Computed values

LiTaIrAl (F-43m) was studied in PET-MAD-S 1.6 (machine-learned potential), where its incompressibility equals 185 GPa. Within r²SCAN, VNi4Ga (P-1) is found to have an incompressibility of 211 GPa. Within GGA-PBEsol, the (100) MgNiP surface (P4/nmm) (t_film = 11.3 Å) is found to have a density of states N(E) averaged over approximately EF ± 0.2 eV of 0.581 states/eV per atom. BiIn3Se6 (P21/m) was studied in r²SCAN, where its formation energy from the elements equals -0.60 eV atom⁻¹.